Computed values

With r²SCAN, we obtain for an extra He atom in amorphous TiN (in one cell, at the most stable site, with nearby atoms N 2.33, N 2.43, Ti 2.43, N 2.47, Ti 2.87, Ti 2.88, Ti 2.89, Ti 3.05 Å away, without zero-point energy) (remark: not checked against measurements; a learned potential made the glass) a lowest solution energy per atom vs. He gas of 0.62 eV.

With HSE06 ΔSCF on r2SCAN+rVV10 geometries, we obtain for a Cl atom (bonded to Al, and to 2 Hf of the surface; Cl-Al 2.26 Å, Cl-surface Hf 2.63 to 3.06 Å) of intact adsorbed AlCl3 on bare (001) surface of monoclinic HfO$_{2}$ (surface coverage 0.95 nm⁻²) (remark: its lab check passed, but had no case like this; the surface is metastable, as it has a lower form; at best metastable, as a reacted form is lower) a Cl 2p3/2 BE (vs. E$_{vac}$ of the adsorbate-free surface, one-point calibration to experiment) of 204.48 eV.

Calculations on a missing indium atom at the phosphorus-terminated core of the 90° Shockley partial in indium(III) phosphide (F$\bar{4}$3m, #216) (Burgers vector 1/6⟨112⟩, line along ⟨110⟩, glide plane (111), core structure: glide set, with the double-period reconstruction, one defect per 16.7 Å of line) with r²SCAN (remark: this method missed its lab check in Si; includes the potential of a charged line, which depends on the cell; a neighbour fills the vacancy at the core or in the bulk) yield a segregation energy from the bulk (charge state +1) to the dislocation core (charge state -1), Fermi level at mid-gap, sign chosen so that positive means attraction of 1.56 eV and a defect–dislocation interaction energy at defect charge q = -3, with attraction counted as positive of 1.83 eV.

With optB88-vdW//rev-vdW-DF2, we obtain for atomic C adsorbed on Al/Cu-terminated η2-CuAl(001) (axes b < c < a) (remark: the same calculation in rev-vdW-DF2 missed its lab check) a formation energy relative to CH$_{4}$(g) and H$_{2}$(g) of 2.29 eV.